Task: estimate the r2SCAN result for Li4Ag2Mn2O7 [C2].
Answer: total magnetic moment per atom 0.53 μB per atom

Q: What does PBEsol give for Ni (-0.75% biaxial strain in the (001) plane)?
A: The total magnetic moment per atom is 0.67 μB per atom.
As measured, unstrained Ni (Fm-3m) has a saturation moment per atom of 0.6 μB (bulk).

Task: estimate the rev-vdW-DF2 result for orthorhombic Cr4OSe3Cl4 [Pmm2, orthorhombic].
Answer: total magnetic moment per atom 1.00 μB per atom

Q: What does PBE give for hexagonal Ga3Mn6MgAs3 [P-6m2, hexagonal] (+2.4% biaxial strain in the (0001) plane, other dimensions held)?
A: The total magnetic moment per atom is 1.01 μB per atom.

Q: What does HSE06 give for rhombohedral NiFe3Li3O8 [R-3m, rhombohedral]?
A: The total magnetic moment per atom is 1.00 μB per atom.

Q: What does r2SCAN give for rhombohedral Cr4MgSe8 [R3m, rhombohedral]?
A: The total magnetic moment per atom is 0.78 μB per atom.

Q: What does PBE+U give for rhombohedral MnCoSr3O6 [R-3c, rhombohedral]?
A: The total magnetic moment per atom is 0.36 μB per atom.

Task: estimate the LDA result for tetragonal Ni3Pd3FeMn [P4mm, tetragonal] (-1.5% biaxial strain in the (001) plane, other dimensions held).
Answer: total magnetic moment per atom 1.13 μB per atom